Calculations on a Zn atom (bonded to 5 O; 2.29 Å from the defect) at interstitial H (charge +1; as a hydroxyl; nearest metals Zn at 2.3 Å, Ga at 2.5 Å, Zn at 2.6 Å, Ga at 2.7 Å and Zn at 3.4 Å) in a-InGaZnO4 with DFT (r2SCAN) (remark: not checked against measurements; a learned potential made the glass; without the cell's charged background, about 0.2 eV higher per unit of positive charge; with the core hole its sign may differ) yield an initial-state ΔBE(Zn 1s) vs. the Zn mean in the defect-free film of -0.08 eV and an initial-state zinc 1s core-electron binding energy minus that of the same atom without the defect of 0.52 eV.